DFT results

1. ordered Pb2MgSe2.5Te0.5 (space group P-3m1, #164), +2.4% biaxial strain in the (11-20) plane: HSE06 hybrid DFT average electron effective mass 0.27 m₀
2. Al1 Sc1 Te3 (space group Cmc21, #36): rev-vdW-DF2 average electron effective mass 0.54 m₀
3. Cd6S5Se (space group P31m): EV93 average electron effective mass 0.18 m₀
4. Mg1 O6 Sn5 (space group P4mm, #99): rev-vdW-DF2 average electron effective mass 0.40 m₀
5. C6H14P4O4Te2 (space group P-1, #2): HSE06+D3(BJ) average electron effective mass 0.70 m₀
6. Ac2O3 (space group P-3m1), -1% biaxial strain in the (0001) plane: HSE06 hybrid DFT average electron effective mass 0.31 m₀
7. Mg2TaN3 (space group C2/c), +1.5% uniaxial strain along [010], other dimensions held: DFT-LDA average electron effective mass 0.58 m₀
8. Br5 Cl1 Ge1 Rb2 (space group I4mm, #107), +2.4% biaxial strain in the (001) plane: GLLB-SC average electron effective mass 0.55 m₀